Simulation summary

Task: estimate the HSE06 result for In4AlP4Sb (space group Imm2) (+1.5% biaxial strain in the (001) plane).
Answer: strong-absorption edge at α = 10 × 10⁴ cm⁻¹ 2.404 eV, R(589 nm) 31.36 %, index of refraction at 589 nm 3.518, index of refraction at 193 nm 1.417 and optical constant k at λ = 193 nm 2.555